Calculated properties

[r2SCAN+rVV10//rev-vdW-DF2] CH3CH2OH* → CH3CH2O* + H*, Rh(111), 2.5 Me-amd nm⁻² precoverage, 1.57 nm² cell, Me-amd: N,N'-dimethylacetamidinate (remark: the same calculation in rev-vdW-DF2 missed its lab check on clean surfaces' barriers; the slab's lower magnetic state isn't used): intrinsic activation energy of the surface step, from the adsorbed reactant = 0.68 eV, Ea of the reverse step, with the products adsorbed apart as the reference = 0.99 eV
[r2SCAN] amorphous indium zinc oxide with an atomic In:Zn ratio of 1:5, Zn atom (bonded to 3 O; 2.57 Å from the defect) at interstitial H (charge -1; as a hydroxyl; nearest metals Zn at 2.5 Å, Zn at 2.5 Å, Zn at 2.5 Å, Zn at 2.6 Å and Zn at 3.1 Å) (remark: such values missed their lab check; a learned potential made the glass; it may ionize in a larger cell; metals trap two of the electrons, and in HSE06 such forms are almost never as stable as charge +1): zinc-67 quadrupolar coupling C_Q = 10.9 MHz, η (EFG) = 0.63
[ωB97X-D3(BJ)] transition state of the gas-phase ligand exchange Si(CH3)3(N(CH3)2) + SiCl(CH3)3 → SiCl(CH3)2(N(CH3)2) + Si(CH3)4, step 1 of 2 on the singlet surface: imaginary frequency ν‡ (absolute value) = 179 1/cm, hydrogen–silicon interatomic distance for the additional bond joining the reactants = 1.93 Å, Mayer bond order for the additional inter-reactant H-Si bond = 0.16, hydrogen–chlorine interatomic distance for the additional bond joining the reactants = 2.01 Å, Mayer bond order for the additional inter-reactant H-Cl bond = 0.16, Hirshfeld partial charge summed over the first reactant's atoms = 0.17 e
[PBE0-D3(BJ)//ωB97X-D3(BJ)] gas-phase dissociation Zr(OMe)4(OMe2) → Zr(OMe)4 + Me2O (remark: not checked against measurements): BDE at 0 K = 0.37 eV
[r2SCAN+rVV10] I-covered Si(100) at 8.5 I atoms/nm², starting from the clean p(2×2) buckled-dimer surface, surface unit cell of 1.18 nm² (remark: a rebuilt layer, which a real surface needn't reach; this method missed its lab check on level shifts): energy of the highest occupied electronic state in the slab's upper half, with the vacuum level at zero = -5.53 eV, conduction band edge of the slab's upper half on the absolute (vacuum) scale = -4.74 eV
[binary-encounter-Bethe (BEB) theory on G0W0 levels//ωB97X-D3(BJ)] gaseous SnCl2(NMe2)2, name: dichlorobis(dimethylamido)tin (remark: not checked against measurements): kiz (Maxwellian, Te = 2 eV) = 6.8e-16 m³/s, kiz (Maxwellian, Te = 3 eV) = 5.5e-15 m³/s, kiz (Maxwellian, Te = 5 eV) = 3.6e-14 m³/s, kiz (Maxwellian, Te = 10 eV) = 1.9e-13 m³/s
[r2SCAN] Mo substituting for Al at the coincidence interface of Al3Sc(111) with N-terminated WC-type TaN(0001), one solute atom per 0.87 nm², matched at 1:4 surface cells, rotated by 0°, TaN strained by -1.6% and -1.6% (remark: not checked against measurements; an idealized interface, with no sites tried inside the TaN; a lower, rearranged form isn't counted; the conductor would break within itself first; the fracture surfaces are metastable): substitutional-solute segregation energy to the Al3Sc fracture surface from bulk Al3Sc (negative for favorable segregation) = 0.11 eV
[DD-RSH-CAM] luzonite-type Ga3AlAs4, Ta_i, chemically ordered alloy (remark: a lower state may be missing; spin-orbit coupling matters here, and is left out; less sure for a partly filled d or f shell; this method missed its lab check): ε(+2/+1) − Ev = 0.95 eV, Ec − ε(+2/+1) = 0.94 eV, ε(+1/0) − Ev = 1.33 eV, Ec − ε(+1/0) = 0.56 eV, ε(0/-1) − Ev = 1.75 eV, Ec − ε(0/-1) = 0.14 eV
[PBEsol ΔSCF on r2SCAN+rVV10 geometries] clean GaAs(110), surface Ga atom (bonded to 3 As, and to Cl of the adsorbate; 0.3 Å below the adsorbate-free surface's top heavy atom) beside reacted Si2Cl6 (split into Cl5Si2 (on As) and Cl (on Ga)), adsorption density 0.74 nm⁻² (remark: its lab check passed, but had no case like this; its calibration, in a metal, may not carry over; other products may be lower): binding energy Eb of the gallium 2p3/2 level with respect to the vacuum level of the surface without adsorbates (calibrated to one measured line) = 1121.79 eV
[HSE06] Si2CN4 (space group Aea2), Ar_i (remark: the carriers may be the host's own; a lower state may be missing; a charge may not be stable; the host's gap may be too narrow; this method missed its lab check): ε(0/-2) − Ev = 4.69 eV, Ec − ε(0/-2) = 1.09 eV, ε(-2/-4) − Ev = 5.49 eV, Ec − ε(-2/-4) = 0.29 eV
[ωB97M-V/SMD//B3LYP-D4] aqueous-phase hydrolysis of the In-O linkage by H3O⁺ in the InCl2(H2O)-OIn(OH)2(H2O) cluster representing In2O3, 3 extra explicit H2O, [etchant] = 1 M, hydrolysis pathway (remark: this method missed its lab check; the change with temperature is unreliable; the metal has fewer neighbors than in many solids, so may react far more easily than its film; the metal may hold too few waters; ωB97M-V's barriers on metals are below measured ones; forms with a further bridge, which can be much lower, were left out): maximum Gibbs energy rise from the reactants or any minimum to a later transition state at 80 °C = 43.6 kJ mol⁻¹, log10(k_Eyring/s⁻¹) per bond at 80 °C with 1 mol/L etchant = 6.4, maximum Gibbs energy rise from the reactants or any minimum to a later transition state at 160 °C = 45.8 kJ mol⁻¹, log10(k_Eyring/s⁻¹) per bond at 160 °C with 1 mol/L etchant = 7.4
[r2SCAN with semicore states] amorphous indium gallium oxide with an atomic In:Ga ratio of 1:1, O atom (bonded to 2 In and 2 Ga at 1.84 to 2.53 Å), quenched structure 7, no defects (remark: such values missed their lab check; a learned potential made the glass): ¹⁷O quadrupolar coupling constant C_Q = -3.68 MHz
[RPBE on r2SCAN geometries] WC (space group P-6m2), interstitial Ge (remark: not checked against measurements; it pushes an atom of C off its site): solution energy of Ge relative to bulk Ge = 8.84 eV
[HSE06 (partly with r2SCAN force constants) + T-matrix] α-Al2O3 (space group R-3c), Bi on Al's site, charge +2 (remark: not checked against measurements; the defect's scattering is probably a little low; a charged defect's resonance can depend on the cell's size): lowest resonance frequency of phonon scattering from scattering phase shifts, sharp and broad resonances alike = 3.6 THz
[DD-PBE0 on HSE06 geometries] A-type La2O3, Mn_La, charge -1, spin 5/2, about C3v symmetry, nucleus: Mn with 4 O at 2.08 to 2.15 Å, part of the defect and with the most spin (remark: not checked against measurements): ⁵⁵Mn quadrupole coupling constant CQ = 46.0 MHz
[BEEF-vdW on rev-vdW-DF2 geometries] clean MgO(100) surface, ordered monolayer of the amine C12H27N (R-NH2 → RNH2*, R = dodecyl), surface density 3.25 molecules per nm², 2 in each cell (remark: this kind of calculation missed its lab check; such changes were mostly too negative): vacuum level shift ΔE_vac on coating, excluding band bending = -1.38 eV